Calculated properties

- gas-phase reaction Si2Cl6 + NH3 → SiCl3(NH2) + SiHCl3: ωB97M-V//PBE0-D3(BJ) (remark: not checked against measurements) reaction enthalpy at 298 K -78.9 kJ/mol, Gibbs energy of reaction at 298 K and 1 bar -89 kJ/mol, Gibbs energy of reaction at 500 K and 1 bar -99 kJ/mol, Gibbs energy of reaction at 700 K and 1 bar -110 kJ/mol
- the reaction CHCCCH* → CHCCC* + H* on Ru(10-15): RPBE//rev-vdW-DF2 activation barrier from the adsorbed reactant 0.85 eV, energy of the transition state relative to the gas-phase reactant -2.80 eV